Computed values

formula	space group	case	functional	remark	result
Br3 Cu2 Rb1	Cmcm	I substitutional on Br (I_Br) (4-fold site), 1 in 12	DFT-HSE06	doubtful: two programs disagree under PBEsol	avg. dopant–NN distance (4 neighbors) 2.680 angstrom
Cd3 Mg1 Te6 Zn2	Cm	-	DFT-r2SCAN	-	electron band mass 0.12 m_0